formula & symmetry & case & theory & result \\
\hline
Sr2MgGe2O7 & P-421m & +0.5% uniaxial strain along [001] & r2SCAN & lattice constant a 8.171 Å; length of lattice vector c 5.352 Å; density ρ 4.245 g/cc; nearest-neighbor distance averaged over all atoms 1.904 Å; shortest O–neighbor distance in the first coordination shell 1.732 Å; longest O–neighbour distance in the first coordination sphere 1.937 Å \\
trigonal Ga$_{2}$AlAs$_{2}$Sb & P3m1, no. 156 & - & PBE & lattice constant a 4.177 Å; length of lattice vector c 10.22 Å; density ρ 4.710 g/cc; nearest-neighbor distance averaged over all atoms 2.518 Å \\
monoclinic Pt$_{3}$CoSi$_{4}$ & P2$_{1}$/m, no. 11 & +2% biaxial strain in the (010) plane & PBEsol & lattice constant a 5.497 Å; lattice constant b 3.436 Å; length of lattice vector c 12.04 Å; density ρ 11.05 g/cc; nearest-neighbor distance averaged over all atoms 2.370 Å; shortest Si–neighbor distance in the first coordination shell 2.320 Å \\
monoclinic Fe$_{3}$CoB$_{4}$ & Pm, no. 6 & - & r2SCAN & lattice constant a 3.986 Å; lattice constant b 2.938 Å; length of lattice vector c 5.440 Å; density ρ 7.030 g/cc; nearest-neighbor distance averaged over all atoms 1.954 Å; conventional unit cell angle β 91.01 degrees \\
hexagonal YLaCl$_{6}$ & P$\bar{6}$, no. 174 & - & r2SCAN & lattice constant a 7.462 Å; length of lattice vector c 4.204 Å; density ρ 3.608 g/cc; nearest-neighbor distance averaged over all atoms 2.870 Å; shortest Cl–neighbor distance in the first coordination shell 2.834 Å; longest Cl–neighbour distance in the first coordination sphere 3.452 Å \\
monoclinic TaMoSe$_{4}$ & P2/m, no. 10 & at 1 GPa & rev-vdW-DF2 & lattice constant a 5.843 Å; lattice constant b 3.385 Å; length of lattice vector c 6.239 Å; density ρ 7.978 g/cc; nearest-neighbor distance averaged over all atoms 2.569 Å; shortest Se–neighbor distance in the first coordination shell 2.560 Å \\
monoclinic GaVTe$_{4}$ & P2/m, no. 10 & - & PBE+D3(BJ) & lattice constant a 6.341 Å; lattice constant b 3.351 Å; length of lattice vector c 7.270 Å; density ρ 6.826 g/cc; nearest-neighbor distance averaged over all atoms 2.716 Å; conventional unit cell angle β 96.41 degrees \\
monoclinic ordered ScGa$_{0.5}$Al$_{0.5}$O$_{3}$ & Cm, no. 8 & at 2.5 GPa & PBE & lattice constant a 12.16 Å; lattice constant b 3.176 Å; length of lattice vector c 5.800 Å; density ρ 4.210 g/cc; nearest-neighbor distance averaged over all atoms 1.905 Å; shortest Sc–neighbor distance in the first coordination shell 1.991 Å \\